Relaxed structures from a DFT study of Cl on O's site in amorphous In-Ga-Zn oxide (In:Ga:Zn = 4:2:3)

They can include metastable forms and reference structures, such as a clean host or a free molecule. Learned potentials proposed many of the starting structures, and made any amorphous part.

A periodic cell (ClGa16In32O95Zn24, charge +1), relaxed in r2SCAN:
168
Lattice="13.0016 0 0 0 13.0016 0 0 0 13.0016" pbc="T T T"
O 8.544 1.025 0.098
Ga 11.174 10.208 0.061
In 5.157 1.957 0.166
Zn 10.066 4.471 0.27
O 9.647 6.366 0.301
O 7.92 8.584 0.275
In 7.536 10.639 0.3
O 12.352 1.766 0.709
O 1.451 12.562 0.676
O 4.508 7.949 0.794
O 3.264 2.432 0.923
O 5.853 5.08 0.934
O 11.171 11.991 0.948
Ga 2.203 3.929 0.997
Ga 4.232 9.723 1.212
O 2.938 5.556 1.307
Zn 1.516 6.941 1.406
O 12.577 7.158 1.376
Zn 12.716 12.985 1.432
Ga 4.587 6.284 1.543
O 5.706 10.747 1.567
O 5.986 0.961 1.709
O 10.591 9.449 1.66
In 8.965 7.784 1.948
Ga 12.408 3.063 1.972
O 10.936 4.185 1.972
In 7.997 0.932 2.091
O 8.17 11.649 2.077
O 2.818 10.287 2.197
O 0.984 3.871 2.378
Zn 2.018 12.006 2.446
Zn 5.024 12.465 2.353
Ga 11.969 8.455 2.485
Zn 10.065 11.509 2.523
O 8.155 2.971 2.664
O 7.779 6.345 2.912
In 6.72 4.493 2.958
O 3.35 0.128 3.19
O 2.218 7.467 3.24
O 9.675 0.618 3.343
O 5.103 6.275 3.303
Zn 11.091 5.644 3.385
O 10.615 7.524 3.41
O 0.26 12.356 3.385
O 0.067 9.462 3.539
O 8.279 9.033 3.595
Zn 2.049 9.305 3.639
Zn 3.712 2.017 3.659
O 12.14 2.395 3.723
In 9.959 2.801 3.75
O 5.178 3.246 3.796
In 7.082 10.75 3.784
O 5.659 12.216 4.187
O 12.773 5.713 4.405
In 6.705 7.409 4.368
O 10.639 11.008 4.368
Ga 12.486 10.971 4.401
In 0.585 3.858 4.541
Zn 0.491 0.926 4.567
O 9.923 4.708 4.605
In 3.524 6.713 4.551
O 5.776 9.287 4.56
O 1.957 2.326 4.651
In 9.804 8.781 5.004
O 6.886 4.69 5.166
O 2.86 10.24 5.215
In 3.685 12.303 5.163
In 9.883 12.868 5.358
O 8.004 11.797 5.51
O 4.421 1.4 5.587
Ga 5.8 3.016 5.556
Ga 8.588 5.188 5.724
Zn 6.447 0.012 5.807
O 9.975 2.032 5.751
O 8.393 7.115 5.821
O 5.007 7.158 5.939
O 12.084 0.366 5.999
O 1.855 0.08 6.068
Cl 2.508 5.064 6.062
In 12.791 6.789 6.109
O 11.449 8.284 6.16
O 12.965 10.727 6.211
O 6.962 1.765 6.402
In 4.936 9.42 6.434
O 12.912 3.259 6.545
In 2.734 1.973 6.682
Ga 11.582 2.06 6.728
O 1.469 7.919 6.657
Ga 1.849 9.765 6.698
O 4.996 11.69 6.8
O 9.403 9.675 6.921
Zn 5.467 5.644 7.101
Ga 0.506 12.371 7.133
O 5.181 3.718 7.191
O 8.803 4.325 7.318
O 9.379 0.016 7.513
In 8.695 2.192 7.5
Zn 8.423 11.281 7.457
In 8.156 8.086 7.717
In 11.532 9.727 7.664
O 3.4 9.188 7.832
O 12.452 5.883 7.925
O 6.448 9.258 7.851
O 1.653 11.056 8.016
O 2.189 3.061 8.321
O 6.933 6.403 8.31
O 3.774 1.004 8.417
O 10.689 2.25 8.423
In 0.51 4.188 8.421
In 2.476 7.31 8.442
Ga 4.75 12.476 8.447
O 12.892 0.245 8.598
In 5.612 2.336 8.728
O 4.235 6.139 8.652
O 6.28 0.319 9.075
O 12.484 8.589 9.143
In 10.809 0.181 9.15
In 8.162 5.004 9.195
O 10.972 11.065 9.165
O 7.622 2.929 9.408
In 11.297 6.849 9.432
O 9.433 8.027 9.37
O 8.052 10.788 9.369
Ga 2.596 10.347 9.456
O 1.869 5.561 9.688
O 4.311 11.166 9.717
Zn 2.77 1.949 9.848
Zn 5.756 6.807 9.823
In 6.139 9.966 9.803
Zn 10.764 3.578 9.95
Ga 3.593 4.864 9.874
O 10.016 5.315 9.913
O 2.305 8.592 10.132
O 4.301 3.219 10.169
O 12.633 3.621 10.177
Zn 7.548 12.481 10.282
Zn 0.546 12.68 10.342
In 9.741 9.876 10.368
O 9.109 0.556 10.496
O 5.431 8.366 10.813
O 1.457 11.077 10.75
O 11.829 0.501 11.132
O 1.571 1.243 11.119
O 7.223 5.802 11.109
O 12.415 6.661 11.214
In 0.304 8.701 11.156
In 8.264 2.307 11.421
O 4.424 5.75 11.373
Zn 1.019 5.639 11.542
O 6.518 11.287 11.568
In 12.901 2.362 11.755
O 10.083 3.229 11.844
In 3.628 7.959 11.818
O 10.948 8.83 11.765
Zn 4.59 11.673 11.772
O 4.236 0.467 12.1
O 6.455 3.118 12.094
Ga 5.922 4.893 12.111
Zn 8.187 7.071 12.157
O 9.491 11.017 12.195
In 10.204 0.064 12.368
O 1.737 7.362 12.442
O 1.098 3.997 12.529
O 3.562 10.162 12.499
Zn 1.69 10.883 12.707
Zn 2.487 0.916 12.82
Zn 11.394 7.109 12.793
O 0.024 9.924 12.873

A periodic cell (ClGa16In32O95Zn24, charge +1), relaxed in HSE06:
168
Lattice="13.0016 0 0 0 13.0016 0 0 0 13.0016" pbc="T T T"
Ga 11.156 10.191 0.019
O 8.566 1.015 0.084
In 5.158 1.935 0.182
Zn 10.029 4.443 0.325
O 9.635 6.351 0.343
O 7.917 8.584 0.304
In 7.52 10.627 0.303
O 12.363 1.78 0.721
O 1.449 12.567 0.678
O 4.48 7.95 0.795
O 3.269 2.451 0.877
O 5.866 5.09 0.939
O 11.169 11.979 0.919
Ga 2.2 3.929 1.009
Ga 4.222 9.729 1.21
O 2.942 5.554 1.301
Zn 1.53 6.944 1.401
O 12.599 7.21 1.357
Zn 12.705 12.982 1.421
Ga 4.589 6.284 1.533
O 5.698 10.745 1.543
O 10.612 9.454 1.646
O 6.016 0.964 1.716
Ga 12.428 3.066 1.989
O 10.961 4.186 1.992
In 8.952 7.782 1.966
In 8.022 0.952 2.068
O 8.168 11.636 2.071
O 2.824 10.293 2.209
O 1.01 3.848 2.414
Zn 2.034 12.022 2.437
Zn 5.059 12.463 2.365
Ga 11.966 8.459 2.495
Zn 10.063 11.423 2.484
O 8.18 3.006 2.614
O 7.76 6.361 2.926
In 6.728 4.49 2.954
O 3.372 0.122 3.207
O 9.648 0.666 3.348
O 5.099 6.272 3.292
O 2.228 7.464 3.255
Zn 11.102 5.639 3.417
O 10.615 7.52 3.399
O 0.269 12.36 3.38
O 0.06 9.475 3.535
O 8.317 9.045 3.603
Zn 2.045 9.304 3.637
Zn 3.721 2.007 3.713
O 12.14 2.406 3.735
In 9.956 2.809 3.752
O 5.195 3.237 3.809
In 7.121 10.751 3.814
O 5.665 12.179 4.195
O 10.643 11.042 4.347
O 12.778 5.702 4.449
In 6.691 7.393 4.381
Ga 12.482 10.986 4.395
In 3.526 6.672 4.535
Zn 0.485 0.923 4.569
In 0.578 3.846 4.571
O 9.914 4.702 4.61
O 5.838 9.283 4.604
O 1.949 2.32 4.689
In 9.801 8.737 5.018
O 6.899 4.686 5.144
O 2.859 10.23 5.224
In 3.693 12.284 5.164
In 9.885 12.884 5.331
O 8.021 11.814 5.508
O 4.423 1.381 5.605
Ga 5.825 3.034 5.562
O 9.978 2.033 5.75
Ga 8.584 5.18 5.729
Zn 6.447 0.019 5.793
O 8.385 7.104 5.832
O 4.995 7.148 5.919
O 12.087 0.372 5.988
O 1.867 0.052 6.082
Cl 2.51 5.066 6.06
In 12.796 6.779 6.144
O 11.452 8.267 6.16
O 12.937 10.727 6.205
O 6.981 1.771 6.378
In 4.947 9.413 6.443
O 12.879 3.274 6.559
In 2.734 1.934 6.691
Ga 11.575 2.051 6.735
O 1.443 7.92 6.718
Ga 1.861 9.751 6.705
O 4.999 11.687 6.799
O 9.404 9.651 6.909
Zn 5.449 5.664 7.128
Ga 0.493 12.355 7.12
O 5.213 3.726 7.195
O 8.774 4.31 7.315
O 9.397 0.022 7.497
In 8.698 2.187 7.489
Zn 8.468 11.28 7.451
In 8.147 8.078 7.719
In 11.53 9.716 7.652
O 3.409 9.192 7.824
O 12.454 5.879 7.949
O 6.439 9.223 7.863
O 1.606 11.018 8.018
O 2.158 3.04 8.292
O 6.934 6.396 8.333
O 3.79 1.009 8.425
O 10.677 2.243 8.424
In 0.5 4.179 8.427
Ga 4.775 12.489 8.437
In 2.487 7.335 8.468
O 12.865 0.239 8.571
In 5.615 2.347 8.728
O 4.228 6.168 8.669
In 10.8 0.177 9.144
O 6.291 0.34 9.065
O 10.941 11.059 9.13
In 8.15 4.987 9.191
O 12.421 8.587 9.168
O 7.617 2.928 9.414
In 11.271 6.836 9.432
O 9.424 8.024 9.352
O 8.048 10.769 9.357
Ga 2.603 10.395 9.452
O 1.878 5.564 9.691
O 4.352 11.161 9.684
Zn 2.776 1.979 9.835
In 6.144 9.954 9.796
Ga 3.604 4.891 9.889
O 10.002 5.303 9.87
Zn 5.769 6.796 9.862
Zn 10.758 3.572 9.965
O 4.304 3.242 10.137
O 2.264 8.649 10.127
O 12.629 3.626 10.187
In 9.748 9.861 10.345
Zn 7.548 12.462 10.267
Zn 0.563 12.769 10.316
O 9.103 0.55 10.491
O 1.643 11.297 10.739
O 5.396 8.377 10.8
O 11.816 0.533 11.123
O 1.57 1.325 11.128
O 7.229 5.797 11.128
In 0.285 8.614 11.145
O 12.385 6.635 11.217
In 8.255 2.294 11.42
O 4.447 5.746 11.379
Zn 1.001 5.615 11.53
O 6.524 11.264 11.563
Zn 4.585 11.657 11.746
In 12.892 2.385 11.776
O 10.03 3.259 11.847
In 3.614 7.995 11.821
O 10.876 8.783 11.777
O 4.249 0.443 12.139
O 6.445 3.097 12.106
Ga 5.933 4.878 12.121
Zn 8.196 7.059 12.19
O 9.494 11.005 12.167
In 10.201 0.039 12.343
O 1.739 7.352 12.41
O 3.552 10.152 12.502
O 1.044 4.018 12.584
Zn 1.68 10.921 12.65
O 12.998 9.977 12.696
Zn 2.488 0.914 12.802
Zn 11.371 7.094 12.809

A periodic cell (Ga16In32O96Zn24), relaxed in r2SCAN:
168
Lattice="13.0016 0 0 0 13.0016 0 0 0 13.0016" pbc="T T T"
Ga 11.129 10.199 0.006
O 8.527 1.028 0.073
In 5.116 1.934 0.117
O 7.871 8.581 0.242
Zn 10.029 4.419 0.268
O 9.551 6.309 0.32
In 7.489 10.64 0.273
O 1.421 12.546 0.678
O 12.363 1.778 0.751
O 4.454 7.924 0.789
O 3.226 2.431 0.876
O 5.738 5.078 0.911
O 11.139 11.984 0.925
Ga 2.149 3.915 0.97
O 2.856 5.564 1.176
Ga 4.194 9.703 1.203
O 12.514 7.196 1.312
Zn 1.44 6.933 1.406
Zn 12.679 12.982 1.438
O 5.953 0.906 1.638
Ga 4.476 6.272 1.582
O 10.568 9.465 1.627
O 5.678 10.716 1.558
In 8.848 7.785 1.946
Ga 12.425 3.064 2.041
O 10.893 4.12 1.966
O 8.144 11.652 2.043
In 7.96 0.926 2.063
O 2.814 10.266 2.233
Zn 4.995 12.437 2.347
O 1.008 3.872 2.411
Zn 1.988 11.973 2.441
Ga 11.906 8.437 2.481
Zn 10.027 11.373 2.481
O 8.099 2.976 2.613
In 6.646 4.47 2.911
O 7.566 6.396 2.874
O 3.32 0.119 3.177
O 2.173 7.41 3.218
O 9.618 0.661 3.342
Zn 10.939 5.605 3.341
O 10.514 7.495 3.334
O 4.88 6.139 3.36
O 0.255 12.387 3.387
O 0.039 9.466 3.487
Zn 3.669 2.002 3.633
O 8.306 9.087 3.56
In 9.927 2.787 3.728
Zn 2.053 9.231 3.65
O 12.152 2.432 3.787
O 5.172 3.173 3.752
In 7.065 10.734 3.787
O 5.635 12.2 4.176
O 12.552 5.669 4.333
O 10.628 11.038 4.339
In 6.467 7.3 4.4
Ga 12.469 10.979 4.363
O 9.703 4.7 4.508
Zn 0.472 1.002 4.563
In 0.691 3.995 4.614
O 5.783 9.26 4.584
O 2 2.394 4.67
In 3.229 6.389 4.66
In 9.751 8.674 5.001
O 6.743 4.733 5.171
O 2.83 10.258 5.212
In 3.64 12.336 5.166
In 9.872 12.873 5.326
Ga 5.74 2.977 5.529
O 7.987 11.796 5.501
O 4.398 1.394 5.597
O 9.979 2.052 5.75
Ga 8.466 5.18 5.718
O 1.879 5.365 5.808
O 8.278 7.1 5.795
Zn 6.423 12.998 5.804
O 4.801 7.12 5.91
O 12.049 0.354 5.98
In 12.909 6.716 6.029
O 1.823 0.157 6.075
O 11.472 8.219 6.075
O 12.948 10.742 6.178
O 6.937 1.771 6.386
In 4.842 9.399 6.401
O 0.006 3.149 6.594
Ga 11.588 2.047 6.732
In 2.727 2.081 6.698
O 1.369 8.025 6.736
Ga 1.797 9.826 6.693
O 4.954 11.703 6.781
O 9.378 9.609 6.901
Zn 5.373 5.62 7.047
O 5.06 3.682 7.143
Ga 0.463 12.408 7.103
O 8.723 4.326 7.303
Zn 8.435 11.251 7.424
O 9.35 0.009 7.488
In 8.679 2.188 7.476
In 11.524 9.663 7.584
In 8.069 8.061 7.699
O 6.375 9.236 7.812
O 12.356 5.854 7.853
O 3.358 9.239 7.852
O 1.598 11.106 8.012
O 6.829 6.371 8.288
O 3.709 1.021 8.415
O 10.649 2.238 8.406
O 2.337 3.274 8.374
In 0.527 4.245 8.372
In 2.423 7.356 8.434
Ga 4.706 12.495 8.421
O 12.84 0.291 8.566
O 4.125 6.11 8.56
In 5.593 2.338 8.702
O 6.244 0.328 9.04
In 10.769 0.156 9.129
O 10.929 11.033 9.076
In 8.085 5.005 9.191
O 12.366 8.562 9.155
O 8.018 10.761 9.333
O 7.591 2.92 9.394
In 11.224 6.794 9.375
O 9.339 7.972 9.356
Ga 2.572 10.4 9.439
Ga 3.477 4.78 9.71
O 1.794 5.629 9.69
O 4.32 11.171 9.681
Zn 5.629 6.749 9.803
In 6.1 9.94 9.769
Zn 2.79 1.966 9.888
Zn 10.757 3.573 9.893
O 9.944 5.274 9.906
O 12.628 3.606 10.11
O 2.205 8.663 10.129
O 4.339 3.226 10.184
Zn 7.508 12.459 10.244
In 9.728 9.835 10.308
Zn 0.55 12.793 10.299
O 9.068 0.539 10.471
O 1.661 11.354 10.735
O 5.338 8.349 10.757
O 11.793 0.513 11.112
O 1.517 1.36 11.126
O 7.149 5.783 11.1
In 0.219 8.588 11.146
O 12.311 6.59 11.195
O 4.351 5.735 11.261
In 8.25 2.309 11.402
Zn 0.96 5.62 11.529
O 6.471 11.279 11.54
Zn 4.518 11.667 11.721
In 12.793 2.404 11.765
O 10.108 3.192 11.823
In 3.559 7.939 11.804
O 10.857 8.775 11.765
O 4.171 0.475 12.029
O 6.447 3.124 12.113
Ga 5.811 4.879 12.079
O 9.467 11.002 12.14
Zn 8.113 7.04 12.151
In 10.172 0.044 12.345
O 1.655 7.363 12.41
O 3.527 10.144 12.496
O 0.97 4.016 12.562
Zn 1.66 10.914 12.628
O 12.968 10.005 12.674
Zn 2.425 0.908 12.797
Zn 11.282 7.06 12.775

A periodic cell (ClGa16In32O95Zn24, charge -1), relaxed in r2SCAN:
168
Lattice="13.0016 0 0 0 13.0016 0 0 0 13.0016" pbc="T T T"
Ga 11.161 10.193 0.042
O 8.602 1.019 0.135
In 5.185 1.856 0.104
Zn 10.052 4.424 0.296
O 9.564 6.306 0.279
O 7.882 8.526 0.257
In 7.493 10.596 0.287
O 12.311 1.755 0.702
O 5.819 5.022 0.707
O 4.509 7.971 0.678
O 1.452 12.578 0.727
O 3.312 2.429 0.798
Ga 2.27 3.934 0.813
O 11.187 11.962 0.981
O 2.939 5.568 1.221
Ga 4.223 9.722 1.192
Ga 4.629 6.269 1.334
O 12.599 7.202 1.332
Zn 1.572 7.068 1.363
Zn 12.701 0.01 1.501
O 5.994 0.769 1.578
O 5.72 10.703 1.598
O 10.616 9.422 1.653
In 8.987 7.758 1.924
Ga 12.382 3.022 2.023
O 10.97 4.214 1.968
In 7.977 0.91 2.099
O 8.184 11.616 2.053
O 1.022 3.771 2.162
O 2.924 10.402 2.26
Zn 4.966 12.418 2.421
Ga 12 8.442 2.509
Zn 10.055 11.422 2.524
Zn 2.018 12.059 2.512
O 8.166 2.954 2.645
In 6.718 4.481 2.878
O 7.844 6.309 2.896
O 2.426 7.586 3.046
O 5.23 6.242 3.074
O 3.344 0.201 3.267
O 9.576 0.608 3.429
Zn 11.145 5.583 3.441
O 10.65 7.482 3.395
O 0.279 12.424 3.429
O 0.126 9.496 3.496
O 12.048 2.262 3.645
O 8.3 9.032 3.552
Zn 2.165 9.318 3.663
Zn 3.647 2.079 3.805
In 9.966 2.764 3.806
O 5.223 3.167 3.759
In 7.086 10.761 3.764
In 1.498 4.456 4.07
O 5.671 12.265 4.224
In 3.517 6.239 4.253
In 6.661 7.385 4.285
O 12.811 5.603 4.446
O 10.665 10.989 4.354
Ga 12.515 10.994 4.378
O 5.803 9.293 4.516
Zn 0.409 1.152 4.564
O 9.901 4.688 4.611
O 1.895 2.506 4.693
In 9.794 8.727 4.98
O 6.865 4.67 5.096
O 2.86 10.314 5.244
In 3.664 12.449 5.262
In 9.925 12.855 5.386
O 8.033 11.762 5.501
Ga 5.77 3.029 5.567
O 4.273 1.585 5.739
Ga 8.542 5.19 5.685
O 4.899 7.084 5.723
O 10.114 2.049 5.84
O 8.345 7.111 5.774
Zn 6.513 12.979 5.849
O 12.072 0.306 5.982
O 1.827 0.197 6.122
O 11.418 8.188 6.14
In 12.763 6.665 6.182
O 12.954 10.716 6.197
In 4.847 9.352 6.32
O 6.953 1.766 6.403
Cl 2.119 5.274 6.687
Ga 1.801 9.802 6.688
O 1.225 8.055 6.816
O 4.997 11.782 6.807
Ga 11.712 1.954 6.903
In 2.5 2.145 6.856
O 9.406 9.64 6.895
O 0.302 2.801 7.018
Zn 5.368 5.735 7.046
Ga 0.471 12.382 7.094
O 5.233 3.797 7.21
O 8.755 4.348 7.295
Zn 8.421 11.234 7.442
In 8.725 2.211 7.472
O 9.349 12.989 7.515
In 11.533 9.64 7.635
In 8.105 8.085 7.669
O 6.42 9.311 7.719
O 3.386 9.198 7.784
O 12.195 5.705 7.927
O 1.634 11.104 8.004
O 6.864 6.445 8.262
In 2.419 7.378 8.437
Ga 4.731 12.565 8.443
O 3.748 1.101 8.503
O 10.647 2.204 8.493
O 12.793 0.222 8.561
In 0.554 4.233 8.575
O 4.175 6.167 8.619
In 5.656 2.393 8.717
O 2.467 3.324 8.77
O 6.272 0.363 9.086
O 10.936 10.99 9.136
In 10.742 0.104 9.183
In 8.063 5.016 9.156
O 12.382 8.509 9.177
O 9.372 7.998 9.333
O 7.673 2.911 9.395
Ga 2.577 10.446 9.449
O 8.026 10.762 9.36
In 11.194 6.765 9.453
Ga 3.447 4.802 9.713
O 1.774 5.745 9.733
In 6.101 9.959 9.699
O 4.331 11.192 9.655
Zn 5.656 6.76 9.817
Zn 10.683 3.583 9.929
O 9.869 5.286 10.005
Zn 3.036 1.933 10.149
O 2.227 8.721 10.119
O 12.53 3.662 10.223
O 4.619 3.424 10.328
Zn 7.499 12.454 10.293
Zn 0.56 12.818 10.292
In 9.714 9.815 10.364
O 9.082 0.485 10.531
O 5.39 8.389 10.732
O 1.685 11.397 10.75
O 7.056 5.724 11.033
O 11.807 0.483 11.122
O 1.526 1.349 11.147
O 12.327 6.597 11.245
In 0.221 8.61 11.152
O 4.243 5.802 11.304
In 8.317 2.273 11.421
Zn 1.006 5.691 11.563
O 6.466 11.282 11.563
In 3.588 7.98 11.737
Zn 4.523 11.711 11.688
O 4.153 0.563 11.848
In 12.815 2.401 11.774
O 10.906 8.783 11.789
O 10.14 3.172 11.877
Ga 5.687 4.677 11.856
O 6.549 3.018 12.152
Zn 7.981 6.911 12.223
O 9.488 10.986 12.196
In 10.228 0.035 12.404
O 1.17 3.993 12.377
O 1.688 7.436 12.409
O 3.547 10.209 12.498
O 13 10.029 12.691
Zn 1.678 10.955 12.65
Zn 2.437 0.914 12.816
Zn 11.314 7.062 12.82

A periodic cell (ClGa16In32O95Zn24, charge -1), relaxed in HSE06:
168
Lattice="13.0016 0 0 0 13.0016 0 0 0 13.0016" pbc="T T T"
Ga 11.146 10.187 0.018
O 8.571 1.001 0.104
In 5.177 1.85 0.108
O 9.591 6.324 0.322
O 7.896 8.546 0.295
In 7.485 10.595 0.297
Zn 10.001 4.412 0.355
O 12.335 1.778 0.694
O 4.511 7.976 0.68
O 1.434 12.579 0.715
O 3.311 2.442 0.766
Ga 2.27 3.938 0.819
O 5.876 5.079 0.778
O 11.162 11.968 0.954
O 2.964 5.566 1.197
Ga 4.2 9.728 1.181
O 12.625 7.234 1.338
Ga 4.633 6.293 1.373
Zn 1.595 7.069 1.359
Zn 12.681 0.009 1.485
O 5.684 10.736 1.536
O 6.006 0.853 1.631
O 10.628 9.429 1.646
Ga 12.401 3.033 2.021
O 10.999 4.229 1.978
In 8.98 7.764 1.952
In 7.991 0.963 2.078
O 8.171 11.611 2.057
O 1.04 3.778 2.184
O 2.88 10.394 2.222
Zn 5.022 12.435 2.425
Ga 12.004 8.455 2.515
Zn 10.043 11.322 2.49
Zn 2.03 12.084 2.496
O 8.206 3.028 2.565
In 6.732 4.495 2.897
O 7.832 6.345 2.935
O 2.458 7.592 3.044
O 5.226 6.248 3.105
O 3.374 0.185 3.272
O 10.657 7.485 3.39
O 0.287 12.435 3.417
O 9.503 0.691 3.458
Zn 11.17 5.587 3.462
O 0.109 9.511 3.513
O 12.033 2.256 3.624
O 8.356 9.066 3.57
Zn 2.145 9.325 3.645
Zn 3.667 2.069 3.818
In 9.966 2.791 3.799
O 5.241 3.174 3.772
In 7.138 10.771 3.818
In 1.509 4.46 4.09
O 5.684 12.23 4.234
In 3.51 6.237 4.261
In 6.645 7.373 4.32
O 10.675 11.062 4.336
Ga 12.513 11.025 4.38
O 12.824 5.601 4.482
Zn 0.394 1.161 4.561
O 9.9 4.699 4.613
O 5.864 9.291 4.557
O 1.901 2.509 4.695
In 9.786 8.66 5.009
O 6.884 4.662 5.096
O 2.86 10.305 5.239
In 3.666 12.437 5.261
In 9.923 12.887 5.364
O 8.05 11.78 5.521
Ga 5.781 3.027 5.57
O 4.275 1.562 5.734
Ga 8.548 5.183 5.699
O 4.901 7.075 5.726
O 10.102 2.068 5.835
O 8.34 7.102 5.803
Zn 6.506 12.975 5.857
O 12.064 0.323 5.982
O 1.823 0.187 6.109
O 11.428 8.185 6.142
In 12.78 6.673 6.203
O 12.942 10.729 6.202
In 4.859 9.348 6.326
O 6.953 1.764 6.409
Cl 2.108 5.328 6.699
Ga 1.821 9.797 6.694
In 2.488 2.126 6.824
O 4.987 11.765 6.804
Ga 11.686 1.969 6.893
O 1.194 8.078 6.877
O 9.407 9.608 6.895
O 0.264 2.82 6.99
Zn 5.376 5.731 7.061
Ga 0.469 12.385 7.088
O 5.239 3.787 7.202
O 8.746 4.337 7.3
Zn 8.486 11.238 7.448
O 9.364 0.01 7.503
In 8.721 2.214 7.47
In 11.539 9.649 7.617
In 8.096 8.078 7.693
O 6.398 9.258 7.743
O 3.393 9.173 7.763
O 12.22 5.737 7.953
O 1.655 11.105 7.992
O 6.878 6.421 8.289
In 2.44 7.36 8.438
Ga 4.708 12.542 8.44
O 3.716 1.061 8.467
O 10.635 2.211 8.494
O 12.783 0.2 8.559
In 0.535 4.224 8.555
O 4.182 6.152 8.625
In 5.633 2.367 8.694
O 2.426 3.309 8.661
O 6.242 0.35 9.082
O 10.89 11.008 9.088
In 10.737 0.123 9.173
In 8.075 4.998 9.164
O 12.316 8.553 9.205
O 8.014 10.74 9.344
O 7.643 2.912 9.394
O 9.35 7.997 9.351
In 11.188 6.785 9.459
Ga 2.563 10.44 9.453
Ga 3.472 4.764 9.687
O 1.812 5.702 9.737
In 6.095 9.941 9.696
O 4.324 11.167 9.652
Zn 5.666 6.732 9.841
Zn 10.691 3.578 9.97
O 9.889 5.289 9.959
Zn 2.971 1.953 10.059
O 2.216 8.705 10.098
O 12.546 3.628 10.22
O 4.518 3.308 10.25
In 9.727 9.817 10.34
Zn 7.495 12.434 10.262
Zn 0.54 12.806 10.292
O 9.062 0.494 10.516
O 5.361 8.378 10.715
O 1.645 11.366 10.743
O 11.783 0.499 11.121
O 1.54 1.33 11.132
O 7.123 5.75 11.068
In 0.231 8.605 11.138
O 12.338 6.617 11.237
O 4.325 5.743 11.29
In 8.274 2.27 11.411
Zn 1.01 5.681 11.544
O 6.488 11.235 11.548
In 3.59 7.986 11.74
Zn 4.555 11.649 11.707
In 12.856 2.388 11.774
O 10.866 8.773 11.789
O 10.041 3.217 11.882
O 4.188 0.47 11.967
Ga 5.779 4.757 11.956
O 6.495 3.039 12.129
Zn 8.067 6.957 12.224
O 9.487 10.984 12.169
In 10.197 0.021 12.376
O 1.145 4 12.405
O 1.709 7.426 12.39
O 3.517 10.169 12.481
O 12.978 10.013 12.657
Zn 1.657 10.95 12.651
Zn 2.455 0.896 12.803
Zn 11.338 7.074 12.833
